Calculated properties

Task: estimate the HSE06 hybrid DFT result for a neutral Ir antisite on the Mo site (next to 4 Ir and 10 Mo) in Mo₁₂Ir₂PtAl (Pmm2) (32-atom host supercell, chemical potentials taken from the elemental phases) (remark: doubtful: it includes the strain energy of another functional's geometry).
Answer: defect formation energy -0.6 eV

Q: What does r2SCAN meta-GGA give for Bi substituting for Sb in Mg2RhNiSb2 (C2/c) (1 in 8)?
A: The substitution energy is 0.7 eV.

Q: What does r2SCAN meta-GGA give for a Mo dopant on a vanadium site in MgVO₃ (Cmcm) (1/6 substitution)?
A: The net spin moment of the cell is 5 μB and the largest spin moment on one atom is 0.807 μB.

Q: What does r2SCAN meta-GGA give for AgAl₃(001) (Pmmn) (11.1 Å thin film)?
A: The surface energy is 1.0 J/m².

Task: estimate the HSE06+D3 result for At (Cmce).
Answer: volume 48 Å³ per atom

Task: estimate the r2SCAN+SOC result for a neutral Zn vacancy in LaScZn4 (F-43m) (24-atom cell, from the pure elements).
Answer: defect formation energy 1.4 eV

Q: What does r2SCAN meta-GGA give for Ti₂Co₆B (Fm3̄m) (remark: doubtful)?
A: The lattice constant a is 7.290 Å.

Q: What does PET-OMAD-S (machine-learned potential) give for Sc₂SbS(112̄0) (R3m) (5.6 Å thin film)?
A: The surface energy is 1.2 J/m².

Task: estimate the DFT-LDA result for V5Cr4 (I4/mmm).
Answer: density of states within about 0.2 eV of the Fermi level 0.957 states/eV per atom

Task: estimate the HISS result for a nanosheet of In₂Ga₂Se₃Te (Pm) (layer number N = 1).
Answer: calculated smallest direct gap 2.603 eV

Task: estimate the GGA-PBEsol result for the (11-20) surface of Mn4GaC2As (P-6m2) (5.8 Å film).
Answer: net moment 1.0 μB per atom

Task: estimate the DFT-LDA result for MgB(112̄0) (R3̄m) (7.8 Å thin film).
Answer: work function 4.2 eV